{"formula": "Zr3S3Se2Te", "sg": "P3m1", "xc": "r²SCAN+D3(BJ)", "formation energy from the elements [eV/atom]": -1.63}
{"formula": "ZrTi2Pd3GeSi2", "sg": "Cm", "xc": "HSE06", "median optical transition energy E_med [eV]": 3.070}
{"formula": "Ag2Sn", "sg": "I4/mmm", "case": "(100) surface, 9.1 Å film", "xc": "PBEsol+D3", "density of electronic states g(E) within roughly 0.2 eV on either side of the Fermi level [states/eV per atom]": 0.329}
{"formula": "MnCoNi2", "sg": "P4/mmm", "case": "Fe_Co, 25% Fe", "xc": "PBEsol", "density of electronic states g(E) within roughly 0.4 eV on either side of the Fermi level [states/eV per atom]": 1.313, "spin polarization near E_F [%]": 16.43, "total magnetization of the cell [μ_B]": 19.56, "largest local magnetic moment (spin contribution) [μ_B]": 2.595}